Task: estimate the PBE+U result for rhombohedral LiTi₂Mn₆O₁₃ [R3̄, No. 148].
Answer: enthalpy of formation -2.36 eV/atom

Task: estimate the DFT-PBEsol result for rhombohedral Mn₂PBr [R3̄m, No. 166] (remark: doubtful: it includes the strain energy of another functional's geometry).
Answer: enthalpy of formation -0.24 eV/atom

Task: estimate the PET-OMat-S (machine-learned potential) result for tetragonal CoNiAl [I4mm, No. 107].
Answer: enthalpy of formation -0.30 eV/atom

Q: What does DFT (LDA) give for orthorhombic CaSrCuO₃ [Imm2, No. 44]?
A: The enthalpy of formation is -2.43 eV/atom.

Task: estimate the PET-OMat-S (machine-learned potential) result for hexagonal TaReS₂Se₂ [P6̄m2, No. 187] (remark: doubtful: it includes the strain energy of another functional's geometry).
Answer: enthalpy of formation -0.50 eV/atom

Q: What does rVV10 give for rhombohedral ordered In₀.₅Ga₀.₅Se [R3m, No. 160] (remark: doubtful: it includes the strain energy of another functional's geometry)?
A: The enthalpy of formation is -0.50 eV/atom.

Task: estimate the MACE-MPA-0 (machine-learned potential) result for CoFe [Cmmm].
Answer: enthalpy of formation -0.01 eV/atom

Task: estimate the DFT (LDA) result for tetragonal CuInSe₂ [I4₁/amd, No. 141] (remark: doubtful: it includes the strain energy of another functional's geometry).
Answer: enthalpy of formation -0.23 eV/atom
Measurements on CuInSe2 (I-42d) find a formation enthalpy of -200 kJ/mol, or -0.52 eV/atom.

Task: estimate the DFT-PBEsol result for rhombohedral V₂RuCoSi₂ [R3̄m, No. 166].
Answer: enthalpy of formation -0.14 eV/atom

Q: What does PET-MAD-S 1.6 (machine-learned potential) give for monoclinic SiHfCN [Cm, No. 8]?
A: The enthalpy of formation is -0.57 eV/atom.

Q: What does DFT-PBE give for tetragonal ordered Hf₀.₂₅Zr₀.₇₅O₂ [I4̄2m, No. 121]?
A: The enthalpy of formation is -3.39 eV/atom.

Task: estimate the DFT (LDA) result for WMo2ReS8 [Pmm2] (remark: doubtful: it includes the strain energy of another functional's geometry).
Answer: enthalpy of formation -0.93 eV/atom

Task: estimate the DFT-PBEsol result for orthorhombic ordered InAs₀.₅Sb₀.₅ [Pmn2₁, No. 31].
Answer: enthalpy of formation -0.12 eV/atom

Q: What does DFT-r2SCAN give for orthorhombic ordered Hf₀.₅Zr₀.₅GeO₄ [Pmmm, No. 47]?
A: The enthalpy of formation is -2.63 eV/atom.

Task: estimate the DFT-r2SCAN result for monoclinic Al₅InP₄As₂ [Cm, No. 8] (remark: doubtful: it includes the strain energy of another functional's geometry).
Answer: enthalpy of formation -0.63 eV/atom

Q: What does PBE+U give for SrNi2Ta2O7 [I4/mmm]?
A: The enthalpy of formation is -2.54 eV/atom.

Q: What does DFT (LDA) give for tetragonal TiRh₂Al [P4/mmm, No. 123]?
A: The enthalpy of formation is -0.97 eV/atom.

Task: estimate the PBE+U result for monoclinic Pr₂CrNiO₆ [P2₁/c, No. 14].
Answer: enthalpy of formation -2.81 eV/atom

Q: What does revPBE give for orthorhombic HfTaW [Imma, No. 74] (remark: doubtful: it includes the strain energy of another functional's geometry)?
A: The enthalpy of formation is -0.07 eV/atom.

Task: estimate the PBE+D3(BJ) result for monoclinic ordered WSe₁.₅Te₀.₅ [P2₁/m, No. 11].
Answer: enthalpy of formation -0.42 eV/atom

Task: estimate the DFT (LDA) result for Mo4Se7Te [Cm] (remark: doubtful: it includes the strain energy of another functional's geometry).
Answer: enthalpy of formation -0.56 eV/atom

Task: estimate the DFT-PBEsol result for double perovskite Ba₂YRuO₆.
Answer: enthalpy of formation -2.56 eV/atom

Task: estimate the PBE+U result for orthorhombic KYVO₄ [Pbcm, No. 57].
Answer: enthalpy of formation -2.97 eV/atom

Task: estimate the DFT-r2SCAN result for monoclinic ordered NiPtGe₀.₅Si₁.₅ [Pm, No. 6] (remark: doubtful: it includes the strain energy of another functional's geometry).
Answer: enthalpy of formation -0.51 eV/atom